First-principles data

| Crystal | Space group | System | Theory | Remark | Result |
|---|---|---|---|---|---|
| Hf2Ti3Si4 | P21/c | - | HSE12s | - | average DOS within approximately ±0.4 eV of the Fermi level 0.458 states/eV per atom |
| ZrTa4C3 | P63/mmc | point defect Ge_{C} (site 1 of 2), 5.56% Ge-doped | DFT-PBEsol | - | average DOS within approximately ±0.4 eV of the Fermi level 0.519 states/eV per atom |
| CuAl7 | Fm-3m | Ag substituting for Cu, 25% Ag | DFT-HSE06 | doubtful: the k-mesh, or the interpolation on it, may be too coarse | average DOS within approximately ±0.4 eV of the Fermi level 0.303 states/eV per atom |
| HfCo4Ge6 | I-42m | - | DFT-r2SCAN | - | average DOS within approximately ±0.4 eV of the Fermi level 0.485 states/eV per atom |
| WTiSn2S8 | C2/m | neutral point defect S_{i}, supercell of 24 atoms | rVV10 | doubtful: the cell's symmetry or starting geometry may have kept it from a lower structure | average DOS within approximately ±0.4 eV of the Fermi level 0.412 states/eV per atom |
| TaMoSi2C4 | P3m1 | point defect Cr_{Ta}, 1/4 substitution | DFT-HSE06 | - | average DOS within approximately ±0.4 eV of the Fermi level 0.187 states/eV per atom; spin polarization ratio near the Fermi energy 5.31 %; net μ_spin per cell 0.960 μB; largest local spin magnetic moment μ_spin 1.787 μB |
| Sc4Rh2PtGa | R-3m | - | DFT-HSE06 | - | average DOS within approximately ±0.4 eV of the Fermi level 0.386 states/eV per atom |
| RhNi3Al4 | P4/mmm | - | DFT-HSE06 | - | average DOS within approximately ±0.4 eV of the Fermi level 0.282 states/eV per atom |
| sudovikovite (platinum(IV) selenide) | - | neutral point defect Se_{Pt}, supercell of 27 atoms | r2SCAN+D3(BJ) | doubtful | average DOS within approximately ±0.4 eV of the Fermi level 0.237 states/eV per atom |
| VPt2Pd6 | Fmmm | - | DFT-r2SCAN | - | average DOS within approximately ±0.4 eV of the Fermi level 1.009 states/eV per atom |
| TiV5 | P2/m | - | DFT-HSE06 | - | average DOS within approximately ±0.4 eV of the Fermi level 1.100 states/eV per atom |
| 2H-niobium(IV) selenide | - | point defect Pd_{Nb}, 1/8 substitution | MN15-L | doubtful: the cells may differ in a second way, such as a distortion that only some of them made, so their differences needn't come from the stated change | average DOS within approximately ±0.4 eV of the Fermi level 0.466 states/eV per atom |
| K2AuBr4 | P4/mmm | neutral point defect Au_{Br}, supercell of 28 atoms | DFT-r2SCAN | - | average DOS within approximately ±0.4 eV of the Fermi level 0.172 states/eV per atom |
| WPt2Ge3 | Pmc21 | - | DFT-PBEsol | - | average DOS within approximately ±0.4 eV of the Fermi level 0.236 states/eV per atom |
| TaMnGe | P-62m | Nb substituting for Ta, 1 in 9 | DFT-r2SCAN | - | average DOS within approximately ±0.4 eV of the Fermi level 0.695 states/eV per atom; spin polarization ratio near the Fermi energy -20.38 %; net μ_spin per cell 25.31 μB; largest local spin magnetic moment μ_spin 3.100 μB |
| MnP-type tungsten monophosphide | - | point defect In_{W}, 1/16 substitution | TM | - | average DOS within approximately ±0.4 eV of the Fermi level 0.462 states/eV per atom |
| W2V2S5Te3 | P3m1 | neutral point defect Vac_{Te} (site 2 of 3), supercell of 36 atoms | BEEF-vdW | - | average DOS within approximately ±0.4 eV of the Fermi level 0.380 states/eV per atom; spin polarization ratio near the Fermi energy -20.40 %; net μ_spin per cell 5.293 μB; largest local spin magnetic moment μ_spin 0.974 μB |
| Mg9InSn2 | P4/mmm | - | DFT-r2SCAN | doubtful | average DOS within approximately ±0.4 eV of the Fermi level 0.328 states/eV per atom |
| CaRuBN | P4/nmm | point defect Ir_{Ru}, 25% Ir-doped | r2SCAN+rVV10 | - | average DOS within approximately ±0.4 eV of the Fermi level 0.419 states/eV per atom |
| MnRhAs | P63mc | neutral point defect As_{Mn}, supercell of 36 atoms | DFT-r2SCAN | - | average DOS within approximately ±0.4 eV of the Fermi level 0.408 states/eV per atom; spin polarization ratio near the Fermi energy 8.63 %; net μ_spin per cell 40.72 μB; largest local spin magnetic moment μ_spin 4.055 μB |
| Nb8CuRh7 | C2/m | well-separated dopants | DFT-HSE06 | - | average DOS within approximately ±0.4 eV of the Fermi level 0.683 states/eV per atom |
| SrMg2Au | Cmcm | point defect La_{Sr}, 1/8 substitution | SOGGA11 | - | average DOS within approximately ±0.4 eV of the Fermi level 0.583 states/eV per atom |
| NbAsSe5 | P21/m | - | HSE06+D3(BJ) | - | average DOS within approximately ±0.4 eV of the Fermi level 0.233 states/eV per atom |
| In3Te4 | P-43m | point defect Pb_{In}, 1/12 substitution | DFT-r2SCAN | - | average DOS within approximately ±0.4 eV of the Fermi level 0.432 states/eV per atom |